Cu4BaAs3 (space group P4/mmm, #123)
functional: r2SCAN
magnetic moment per atom: 0.0 μ_B/atom

Zn2PI (space group I-42d)
functional: r2SCAN
magnetic moment per atom: 0.0 μ_B/atom

AuNiSb4 (space group P21/c, #14)
functional: r2SCAN
magnetic moment per atom: 0.0 μ_B/atom

Hf2ScN3 (space group Immm, #71)
functional: r2SCAN
magnetic moment per atom: 0.0 μ_B/atom

AuPb3 (space group I-42m)
functional: PBEsol
magnetic moment per atom: 0.0 μ_B/atom

hexagonal niobium diboride
functional: r2SCAN
magnetic moment per atom: 0.0 μ_B/atom

GaCaP (space group Pna21, #33)
functional: r2SCAN
magnetic moment per atom: 0.0 μ_B/atom

SnMnF6 (space group R-3, #148)
functional: HSE06
remark: the magnetic order is undecided
magnetic moment per atom: 0.0 μ_B/atom

WTiZnBa3O9 (space group P63mc, #186)
functional: r²SCANh
magnetic moment per atom: 0.0 μ_B/atom

hafnium oxysulfide (HfOS) (space group P213, #198)
functional: r²SCANh
magnetic moment per atom: 0.0 μ_B/atom

AgOF (space group P21/c)
functional: r2SCAN
magnetic moment per atom: 0.0 μ_B/atom

Sc2Ba2O5 (space group Pbam, #55)
functional: HSE06
magnetic moment per atom: 0.0 μ_B/atom

Ni3ZnC (space group Pm-3m)
functional: r2SCAN
remark: the magnetic order is undecided
magnetic moment per atom: 0.1 μ_B/atom

K3Nb3O12B2 (space group P31m, #157)
functional: r2SCAN
magnetic moment per atom: 0.0 μ_B/atom

InSbTe4 (space group P-1)
functional: HSE06+D3
magnetic moment per atom: 0.0 μ_B/atom

magnesium thiochromite (MgCr2S4) (space group Fd-3m, #227)
functional: r2SCAN
magnetic moment per atom: 0.9 μ_B/atom

scheelite-type zirconium germanate
functional: HSE06
magnetic moment per atom: 0.0 μ_B/atom

Co2Mg3La4 (space group P2/m, #10)
functional: r2SCAN
remark: the magnetic order is undecided
magnetic moment per atom: 0.0 μ_B/atom

Na3BiO(OH)4·2H2O (space group P-1, #2)
functional: r²SCAN+rVV10
magnetic moment per atom: 0.0 μ_B/atom

Ta8Ru (space group R-3)
functional: r²SCAN+rVV10
magnetic moment per atom: 0.0 μ_B/atom

BeZnSi2P4 (space group I-4)
functional: r²SCAN+rVV10
magnetic moment per atom: 0.0 μ_B/atom

Mg2Rb2Te3 (space group Pnma, #62)
functional: r²SCAN+rVV10
magnetic moment per atom: 0.0 μ_B/atom

Y2CuS (space group Cmcm)
functional: r2SCAN
magnetic moment per atom: 0.0 μ_B/atom

SnIn5Sb3Te (space group P1, #1)
functional: r²SCAN+rVV10
magnetic moment per atom: 0.0 μ_B/atom

Al6PtGd2Si4 (space group R-3m, #166)
functional: r2SCAN
remark: the magnetic order is undecided
magnetic moment per atom: 1.1 μ_B/atom

HfY2N2 (space group R-3m, #166)
functional: PBEsol
magnetic moment per atom: 0.0 μ_B/atom

Ni3CuO6 (space group Cmmm, #65)
functional: r²SCANh
magnetic moment per atom: 0.1 μ_B/atom

Nb2HfC3 (space group P-3m1, #164)
functional: r2SCAN
magnetic moment per atom: 0.0 μ_B/atom

rhombohedral aluminum carbide (space group R-3m, #166)
functional: HSE06
magnetic moment per atom: 0.0 μ_B/atom

MoTlF4 (space group C2/c, #15)
functional: r²SCAN+U
magnetic moment per atom: 0.0 μ_B/atom

Al2Ni (space group Fm-3m, #225)
functional: r2SCAN
magnetic moment per atom: 0.0 μ_B/atom

ScCoRu (space group Imma)
functional: r2SCAN
remark: the magnetic order is undecided
magnetic moment per atom: 0.0 μ_B/atom